Within r2SCAN+rVV10, brucite-type H₂NiO₂ (at 2 GPa) is found to have a volume strain εV of -2.604 %. trigonal SrBiSbO₆ (space group P312) (at 15 GPa) was studied in DFT-PBEsol, where its volume strain εV equals -13.13 %. gamma-TiH (space group P4₂/mmc) (at 5 GPa) was studied in DFT (LDA), where its volume strain εV equals -3.257 %. Within DFT-PBE, tetragonal RbCuMnN₂ (space group P4̄m2) (at 1.5 GPa) is found to have a volume strain εV of -2.257 %. Within DFT-r2SCAN, PbZnSTe (space group P4/mmm) (at 0.5 GPa) is found to have a volume strain εV of -0.899 %. hexagonal ZrReS₂Te₂ (space group P6̄m2) (at 2 GPa) was studied in r2SCAN+D3(BJ), where its volume strain εV equals -4.783 %. Within DFT-r2SCAN, rhombohedral PtCu₅Al₂ (space group R3̄m) (at 4 GPa) is found to have a volume strain εV of -2.243 %. rhombohedral In₂TeSe (space group R3m) (at 4 GPa) was studied in r2SCAN+D3(BJ), where its volume strain εV equals -10.65 %. Within DFT-PBEsol, tetragonal Hf₂Ti₂VN₅ (space group I4/mmm) (at 16 GPa) is found to have a volume strain εV of -4.886 %. TiWN2 (space group R-3m) (at 4.5 GPa) was studied in DFT-PBE, where its volume strain εV equals -1.367 %. Within PBE+D3(BJ), tetragonal WS₃ (space group P4/nmm) (at 6 GPa) is found to have a volume strain εV of -16.38 %. Within rev-vdW-DF2, hexagonal B₆N₅P (space group P6̄2m) (at 4.5 GPa) is found to have a volume strain εV of -9.075 %. tetragonal SnBi₂Te₄ (space group I4̄m2) (at 4 GPa) was studied in DFT-PBE, where its volume strain εV equals -8.673 %. trigonal LaLuO₃ (space group P3̄m1) (at 3 GPa) was studied in DFT-PBE, where its volume strain εV equals -2.239 %. Within DFT-PBE, tetragonal Sr₂ZrNbO₆ (space group P4/mmm) (at 4.5 GPa) is found to have a volume strain εV of -2.601 %. tetragonal CdAlInTe₄ (space group I4̄) (at 2 GPa) was studied in DFT-PBEsol, where its volume strain εV equals -5.667 %. tetragonal ZrMoRu₂N₂ (space group P4mm) (at 6 GPa) was studied in DFT (LDA), where its volume strain εV equals -2.232 %. H-phase Ti₂CS (at 8 GPa) was studied in DFT-PBE, where its volume strain εV equals -4.027 %. Within DFT-PBEsol, tetragonal Fe₃Co₂Cu₇ (space group P4̄m2) (at 4 GPa) is found to have a volume strain εV of -2.068 %. θ-Al₂Cu (at 9 GPa) was studied in DFT-PBEsol, where its volume strain εV equals -6.852 %. rhombohedral Zr₂GeSiO₈ (space group R3m) (at 1.5 GPa) was studied in DFT-PBE, where its volume strain εV equals -1.499 %. Within DFT-r2SCAN, tetragonal La₂TiRuO₆ (space group P4/mmm) (at 4 GPa) is found to have a volume strain εV of -1.874 %. Within rev-vdW-DF2, trigonal CdSiAsCl (space group P3m1) (at 2 GPa) is found to have a volume strain εV of -4.779 %. wurtzite GaN (space group P63mc) (at 8 GPa) was studied in DFT-PBEsol, where its volume strain εV equals -3.827 %. Within DFT-PBEsol, AuC6 (space group P6/mmm) (at 3 GPa) is found to have a volume strain εV of -8.128 %. Within DFT-PBEsol, trigonal C₅Si₇ (space group P3m1) (at 6 GPa) (remark: doubtful: the k-mesh, or the interpolation on it, may be too coarse) is found to have a volume strain εV of -3.543 %. Within DFT-PBEsol, tetragonal TaMoCo₆ (space group P4/mmm) (at 2.5 GPa) is found to have a volume strain εV of -0.860 %. Within DFT-PBE, VNbC2 (space group P-6m2) (at 10 GPa) is found to have a volume strain εV of -3.454 %. tetragonal BeCdSi₂P₄ (space group I4̄) (at 8 GPa) was studied in DFT-PBE, where its volume strain εV equals -7.791 %. Within DFT-r2SCAN, MgZn2O3 (space group P63mc) (at 6 GPa) is found to have a volume strain εV of -3.813 %. tetragonal TiCoGa₅ (space group P4/mmm) (at 12 GPa) was studied in DFT-PBE, where its volume strain εV equals -8.518 %. Within DFT-PBEsol, TaVS5 (space group I4mm) (at 1 GPa) is found to have a volume strain εV of -1.788 %.